First-principles data

According to LDA on rescaled PBEsol geometries, a kink in the [011]-oriented step on the (100) surface of Rh in Fm3̄m, no. 225 (unreconstructed, from the vicinal (29 -5 3) surface with kinks 10.7 Å apart and terraces 9.7 Å wide) (remark: the same calculation in r2SCAN+rVV10 missed its lab check; not converged with the slab's thickness or the k-mesh) has a formation energy per kink of 247 meV, an estimated mean separation of thermally excited kinks (25 °C, independent-kink approximation) of 2000 nm, an estimated mean separation of thermally excited kinks (200 °C, independent-kink approximation) of 57 nm and an estimated mean separation of thermally excited kinks (400 °C, independent-kink approximation) of 9.6 nm.
According to RPBE on rescaled PBEsol geometries, a single B-step kink (close-packed step, triangular microfacet) on (111) of Pt in Fm3̄m, no. 225 (unreconstructed, from the vicinal (13 15 7) surface with kinks 9.7 Å apart and terraces 8.0 Å wide) (remark: the same calculation in r2SCAN+rVV10 missed its lab check; not converged with the slab's thickness or the k-mesh) has a formation energy per kink of 257 meV, an estimated mean separation of thermally excited kinks (25 °C, independent-kink approximation) of 3100 nm, an estimated mean separation of thermally excited kinks (200 °C, independent-kink approximation) of 76 nm and an estimated mean separation of thermally excited kinks (400 °C, independent-kink approximation) of 12 nm.
At the RPBE on rescaled PBEsol geometries level, a kink in the B step (close-packed, with a triangular microfacet) on the (111) surface of Co in Fm-3m (unreconstructed, from the vicinal (13 15 7) surface with kinks 8.6 Å apart and terraces 7.1 Å wide) (remark: the same calculation in r2SCAN+rVV10 missed its lab check) shows a formation energy per kink of 206 meV, an estimated mean separation of thermally excited kinks (25 °C, independent-kink approximation) of 380 nm, an estimated mean separation of thermally excited kinks (200 °C, independent-kink approximation) of 20 nm and an estimated mean separation of thermally excited kinks (400 °C, independent-kink approximation) of 4.5 nm.